Calculated properties

Q: What does the study of doping limits (r2SCAN+rVV10, against HSE06's band edges) give for LaIr4Sn3Sb9 (R3, #146)?
A: The Fermi-level limit for hole doping, measured upward from the top of the valence band is -0.29 eV and the E_CBM − E_pin for n-type doping is 0.47 eV.

Task: estimate the the study of doping limits (r2SCAN+rVV10, against HSE06's band edges) result for In5SbAs2P2 (C2).
Answer: Fermi-level limit for hole doping, measured upward from the top of the valence band -0.48 eV and E_CBM − E_pin for n-type doping -0.92 eV

Q: What does the study of doping limits (r2SCAN, against HSE06's band edges) give for Sr2CaMoO6 (P21/c, #14)?
A: The Fermi-level limit for hole doping, measured upward from the top of the valence band is 1.98 eV and the E_CBM − E_pin for n-type doping is -0.55 eV.

Q: What does the study of doping limits (r2SCAN, against HSE06's band edges) give for ZrGe2O6 (P-31m, #162)?
A: The Fermi-level limit for hole doping, measured upward from the top of the valence band is 1.48 eV and the E_CBM − E_pin for n-type doping is 0.83 eV.

Task: estimate the the study of doping limits (r2SCAN, against HSE06's band edges) result for KLiC2 (Pmmn, #59).
Answer: Fermi-level limit for hole doping, measured upward from the top of the valence band 2.75 eV and E_CBM − E_pin for n-type doping 0.77 eV

Q: What does the study of doping limits (r2SCAN, against HSE06's band edges) give for Zn2SnSiAs4 (I-4, #82)?
A: The Fermi-level limit for hole doping, measured upward from the top of the valence band is -0.21 eV and the E_CBM − E_pin for n-type doping is 0.19 eV.

Task: estimate the the study of doping limits (r2SCAN, against HSE06's band edges) result for Cu2MgTiO4 (C2/c, #15).
Answer: Fermi-level limit for hole doping, measured upward from the top of the valence band 0.23 eV and E_CBM − E_pin for n-type doping 1.28 eV

Task: estimate the the study of doping limits (r2SCAN+rVV10, against HSE06's band edges) result for MoTeSe (P-6m2, #187).
Answer: Fermi-level limit for hole doping, measured upward from the top of the valence band -0.98 eV and E_CBM − E_pin for n-type doping -1.21 eV